Calculated properties

Formula	Space group	Method	net magnetization [μB/atom]
NiSc2Si	Amm2, No. 38	GGA-PBE	0.00
Zn2NCl	P-4m2, No. 115	r2SCAN+rVV10	0.00
Al6Fe3Nb	Pmm2, No. 25	r²SCAN	0.00
K2BaBr6	P4/mmm	r²SCAN	0.00
ZnBa2N2	I4/mmm, No. 139	r²SCAN	0.00
Ti2HfO	Cmmm, No. 65	r²SCAN	0.00
CuNa6F8	P-6m2, No. 187	r²SCAN	0.00
Pd4CoP	Cmcm, No. 63	r²SCAN	0.38
Co6ScCe2	P-3m1, No. 164	GGA-PBE	0.27
BaPaOF5	C2	r²SCAN	0.00
Y2Rb2NF5	P4/mmm, No. 123	r²SCAN	0.00
Be11C4N2	P-4m2, No. 115	r2SCAN+rVV10	0.00
MgYCsTe3	Cmcm, No. 63	GGA-PBE	0.00
WAg2Se4	I-42m, No. 121	r2SCAN+rVV10	0.00
AgTaF6	Fm-3m	GGA-PBE	0.00
Cs2KAlF6	P-1	r²SCAN	0.00